At the rev-vdW-DF2 level, Co(CH3C(O)CC(CH3)O)(acac)2 adsorbed on Co/Si-terminated CoSi2(110) (acac: acetylacetonate) (remark: some starts fell apart, so it may be short-lived) shows a longest C-C bond length in the adsorbate of 1.52 Å, a longest Co-O bond length in the adsorbate of 2.21 Å and a longest C-O bond length in the adsorbate of 1.44 Å.